OFR2 predicts that PdV2N (space group R3m) has an atomic volume of 11.4 Å3/atom.

rVV10 gives CdCa2IBr5 (space group Cm) (+1.2% axial strain in the [010] direction) a total energy per atom referenced to zero strain of 0.500 meV atom⁻¹ and a longitudinal stress in uniaxial tension (+) or compression (−) of 0.407 GPa.

HSE12s+SOC predicts that Nb3Se (space group Pm-3n) has an atomic volume of 16.6 Å3/atom.

PET-OMat-S (machine-learned potential) predicts that FeAl2 (space group Fmmm) has a highest phonon frequency at q = 0 for the cell used in the calculation of 404.6 cm⁻¹.

rVV10 predicts that antimony selenobromide (space group P2_1/m) has a minimum optical phonon frequency ω_min at the Γ point (imaginary modes negative) of 49.26 cm⁻¹.

CAM-B3LYP predicts that ordered Ge0.5Sn0.5O2 (space group Pmmm) has a theoretical band-gap energy of 5.85 eV.

GW (G0W0 from r²SCAN) predicts that Hf2BiNaO6 (space group Imm2) has a theoretical smallest direct gap of 4.720 eV.

PET-MAD-S 1.6 (machine-learned potential) predicts that RhRuHfMg (space group F-43m) (remark: without LO-TO splitting) has a highest phonon wavenumber at q = 0 (without LO–TO splitting) of 294 cm⁻¹.

r2SCAN meta-GGA predicts that Ga5FeHf (space group P4/mmm) (-3.6% axial strain in the [100] direction) has an atomic volume of 15.4 Å3/atom.

DFT-LDA predicts that Ag2AlBTe3Se (space group P1) (remark: doubtful: it includes the strain energy of another functional's geometry) has an energy relative to the composition-weighted average of Ag2AlBSe4 and Ag2AlBTe4 in their I-4 forms of 9.246 meV atom⁻¹.

rVV10 predicts that AlGaO2Cl2 (space group Pmm2) has a formation energy of -2.08 eV/atom.

GGA-PBEsol gives Zn4BeSeTe4 (space group Imm2) (biaxial ε∥ = +1.5%, (001) plane) an atomic volume of 25.8 Å3/atom.